Calculated properties

According to r2SCAN, LaAu4Al8Ge (#139) has an interband ε2 (0.5 eV) of 84, an interband ε2 (0.75 eV) of 44, an interband ε2 (1 eV) of 19, an interband ε2 (1.25 eV) of 13, an interband ε2 (1.5 eV) of 11 and an interband ε2 (2 eV) of 13. According to r2SCAN, Mg8Zn3Ga2 (#65) has a mean Bader basin volume (Mg) of 8.2 Å³, a mean Bader basin volume (Zn) of 35.8 Å³ and a mean Bader basin volume (Ga) of 47.9 Å³. At the r2SCAN level, Ti2Rh5Ir (#38) shows a unscreened plasma energy of free electrons of 4.90 eV, a least unscreened plasma energy over polarisations of 4.73 eV, a lowest plasmon of 10.32 eV, a sunlight absorbed by an opaque piece of 36 %, a daylight through a 10 nm film of 8 % and a width of hyperbolic range of 0.00 eV. At the r2SCAN level, NbSi (#62) shows a field gradient Vzz (Nb) of -3.70 ×10²¹ V/m², a field gradient's asymmetry (Nb) of 0.83, a quadrupole coupling size (Nb) of 28.6 MHz, a highest NQR line (Nb) of 4.50 MHz, a field gradient Vzz (Si) of -0.72 ×10²¹ V/m² and a field gradient's asymmetry (Si) of 0.41. At the r²SCAN+rVV10 level, CdGeBi2 (#122) shows a mean Bader charge (Cd) of 0.24 e, a mean Bader charge (Ge) of -0.05 e and a mean Bader charge (Bi) of -0.09 e. According to r²SCAN+U, MgMnIrO6 (#163) has a volume of 9.8 Å³ per atom. According to r²SCAN+rVV10 shifted to the HSE06 gap, C6H8N4O2 (#14) has an onset of direct absorption at 10 per μm of 1.32 eV and an efficiency of an ideal solar cell 0.5 μm thick by direct absorption of 31.4 %. At the r2SCAN level, Cs2CrO4 (cesium chromate) (#62) shows a mean Bader charge (Cs) of 0.90 e, a mean Bader charge (Cr) of 2.15 e and a mean Bader charge (O) of -0.99 e. At the r2SCAN level, Y3PdAu2In3 (P-62m) shows a nearest neighbours (Pd–In) of 2.77 Å, a nearest neighbours (Au–In) of 2.93 Å and a nearest neighbours (Y–Au) of 3.05 Å. At the r²SCAN+U level, CsCuFeF6 (#1) shows an energy above hull of 0.0 meV/atom and a density of 4.32 g/cm³. According to r2SCAN, V5Ni4Pd (#123) has a field gradient Vzz (Pd) of 2.75 ×10²¹ V/m², a field gradient's asymmetry (Pd) of 0.00, a quadrupole coupling size (Pd) of 43.9 MHz and a highest NQR line (Pd) of 13.2 MHz. According to r2SCAN, LaPdP (#187) has an electrons per atom (filled shells, P 3p) of 3.8 and a band centre from the Fermi level (filled shells, P 3p) of -3.30 eV. According to r2SCAN, KNpGeO5 (C2/c) has an electron mass (along c) of 4.6 m_e, an electron mass (normal to the bc plane) of 18 m_e and an electron mass (along b) of 49 m_e. According to HSE06, Li2MnUSe4 (#10) has a calculated least direct gap of 1.78 eV. At the r2SCAN level, LiNi3Ge (Cmcm) shows a plasma frequency of 4.75 eV, a rms Fermi velocity of 4.56 ×10⁵ m/s, a resistivity times mean free path of 10.7 ×10⁻¹⁶ Ω m², a lowest plasma frequency of 4.09 eV, a highest plasma frequency of 5.41 eV and a resistivity times mean free path along best axis of 9.03 ×10⁻¹⁶ Ω m². At the r2SCAN level, PdPt3 (#65) shows a states at the Fermi level of 1.71 per eV per atom.